Computed values

Compound & Case & Functional & Result \\
\hline
transition state of the gas-phase oxidative addition Ir(MeCp) + NH3 → IrH(MeCp)(NH2) & reaction in the triplet state & ωB97X-D3(BJ) & N-H distance (breaking bond) 1.40 Å; N-H Mayer bond order (breaking bond) 0.41; Ir-N distance (forming bond) 2.02 Å; Ir-N Mayer bond order (forming bond) 0.72; Ir-H distance (forming bond) 1.69 Å; Ir-H Mayer bond order (forming bond) 0.59 \\
the reactant complex of the gas-phase oxidative addition PtCl2(CO) + NH3 → PtH(NH2)Cl2(CO) & singlet & ωB97X-D3(BJ) & N-H distance (bond that the reaction breaks) 1.02 Å; N-H Mayer bond order (bond that the reaction breaks) 0.96; Pt-N distance (bond that the reaction forms) 2.08 Å; Pt-N Mayer bond order (bond that the reaction forms) 0.54; Pt-H distance (bond that the reaction forms) 2.60 Å; Pt-H Mayer bond order (bond that the reaction forms) 0.00 \\
transition state of the gas-phase oxidative addition Ir(Me-amd)(CO) + NH3 → IrH(Me-amd)(NH2)(CO) & singlet path; Me-amd: N,N'-dimethylacetamidinate & ωB97X-D3(BJ) & N-H distance (breaking bond) 1.51 Å; N-H Mayer bond order (breaking bond) 0.36; Ir-N distance (forming bond) 2.06 Å; Ir-N Mayer bond order (forming bond) 0.69; Ir-H distance (forming bond) 1.60 Å; Ir-H Mayer bond order (forming bond) 0.72 \\
the gas-phase abstraction SiH3N(CH3)2 + NH2 → SiH2N(CH3)2 + NH3 & - & ωB97X-D3(BJ) & N-H distance (new bond in the second product) 1.01 Å; N-H Mayer bond order (new bond in the second product) 1.00; Hirshfeld charge on the N in the second product -0.33 e \\
gas-phase oxidative addition Ru(C2H5)Cp(CO) + NH3 → RuH(C2H5)(NH2)Cp(CO) & - & ωB97X-D3(BJ) & N-H distance (broken bond, in the product) 2.21 Å; N-H Mayer bond order (broken bond, in the product) 0.05; Ru-N distance (new bond in the product) 2.06 Å; Ru-N Mayer bond order (new bond in the product) 0.90; Ru-H distance (new bond in the product) 1.57 Å; Ru-H Mayer bond order (new bond in the product) 0.76 \\
the reactant complex of the gas-phase oxidative addition Ru(chd)(CO)2 + NH3 → RuH(NH2)(chd)(CO)2 & singlet; chd: 1,3-cyclohexadiene & ωB97X-D3(BJ) & N-H distance (bond that the reaction breaks) 1.01 Å; N-H Mayer bond order (bond that the reaction breaks) 0.97; Ru-N distance (bond that the reaction forms) 2.24 Å; Ru-N Mayer bond order (bond that the reaction forms) 0.34; Ru-H distance (bond that the reaction forms) 2.74 Å; Ru-H Mayer bond order (bond that the reaction forms) 0.00 \\
gaseous NHF2⁺ & doublet, cation of: difluoroamine & ωB97X-D3(BJ) & N-H distance 1.043 Å; N-F distance (center to ligand) 1.273 Å; F-N-F angle 114 degrees; F-N-H angle 118 degrees \\
vapor-phase conversion of Pt(CH3)2(CO)2 into PtH(CH3)2(NH2)(CO)2 via NH3 oxidative addition & - & ωB97X-D3(BJ) & N-H distance (broken bond, in the product) 2.57 Å; N-H Mayer bond order (broken bond, in the product) 0.02; Pt-N distance (new bond in the product) 2.03 Å; Pt-N Mayer bond order (new bond in the product) 0.86; Pt-H distance (new bond in the product) 1.63 Å; Pt-H Mayer bond order (new bond in the product) 0.75 \\
the reactant complex of the gas-phase oxidative addition NbCp(CO)3 + NH3 → NbH(NH2)Cp(CO)3 & singlet & ωB97X-D3(BJ) & N-H distance (bond that the reaction breaks) 1.01 Å; N-H Mayer bond order (bond that the reaction breaks) 0.96; Nb-N distance (bond that the reaction forms) 2.37 Å; Nb-N Mayer bond order (bond that the reaction forms) 0.42; Nb-H distance (bond that the reaction forms) 2.86 Å; Nb-H Mayer bond order (bond that the reaction forms) 0.00 \\
gaseous NH2I & - & PBE0-D3(BJ) & N-H distance (centre to ligand) 1.016 Å; N-I distance (centre to ligand) 2.058 Å; intrinsic atomic orbital charge on the central N -0.82 e; Bader charge on the central N -1.01 e \\
gas-phase oxidative addition Ir(C2H4)Cp + NH3 → IrH(C2H4)(NH2)Cp & - & ωB97X-D3(BJ) & N-H distance (broken bond, in the product) 2.32 Å; N-H Mayer bond order (broken bond, in the product) 0.03; Ir-N distance (new bond in the product) 2.07 Å; Ir-N Mayer bond order (new bond in the product) 0.88; Ir-H distance (new bond in the product) 1.57 Å; Ir-H Mayer bond order (new bond in the product) 0.85 \\
the reactant complex of the gas-phase oxidative addition Ir(EtCp) + NH3 → IrH(EtCp)(NH2) & triplet & ωB97X-D3(BJ) & N-H distance (bond that the reaction breaks) 1.02 Å; N-H Mayer bond order (bond that the reaction breaks) 0.96; Ir-N distance (bond that the reaction forms) 2.14 Å; Ir-N Mayer bond order (bond that the reaction forms) 0.52; Ir-H distance (bond that the reaction forms) 2.67 Å; Ir-H Mayer bond order (bond that the reaction forms) 0.00 \\
the transition state of the gas-phase oxidative addition MoBr4 + NH3 → MoH(NH2)Br4 & singlet path & ωB97X-D3(BJ) & N-H distance (breaking bond) 1.45 Å; N-H Mayer bond order (breaking bond) 0.29; Mo-N distance (forming bond) 1.98 Å; Mo-N Mayer bond order (forming bond) 0.99; Mo-H distance (forming bond) 1.65 Å; Mo-H Mayer bond order (forming bond) 0.59 \\
transition state of the gas-phase oxidative addition Ru(PhEt) + NH3 → RuH(PhEt)(NH2) & triplet path; PhEt: ethylbenzene & ωB97X-D3(BJ) & N-H distance (breaking bond) 1.49 Å; N-H Mayer bond order (breaking bond) 0.42; Ru-N distance (forming bond) 2.04 Å; Ru-N Mayer bond order (forming bond) 0.59; Ru-H distance (forming bond) 1.67 Å; Ru-H Mayer bond order (forming bond) 0.57 \\
transition state of the gas-phase oxidative addition Rh(C2H4)2(acac) + NH3 → RhH(C2H4)2(acac)(NH2) & singlet path; acac: acetylacetonate & ωB97X-D3(BJ) & N-H distance (breaking bond) 1.58 Å; N-H Mayer bond order (breaking bond) 0.17; Rh-N distance (forming bond) 2.04 Å; Rh-N Mayer bond order (forming bond) 0.82; Rh-H distance (forming bond) 1.54 Å; Rh-H Mayer bond order (forming bond) 0.60 \\
reactant complex of the gas-phase oxidative addition Rh(EtCp)(CO) + NH3 → RhH(EtCp)(NH2)(CO) & 2S+1 = 1 & ωB97X-D3(BJ) & N-H distance (bond that the reaction breaks) 1.01 Å; N-H Mayer bond order (bond that the reaction breaks) 0.97; Rh-N distance (bond that the reaction forms) 2.15 Å; Rh-N Mayer bond order (bond that the reaction forms) 0.41; Rh-H distance (bond that the reaction forms) 2.68 Å; Rh-H Mayer bond order (bond that the reaction forms) 0.00 \\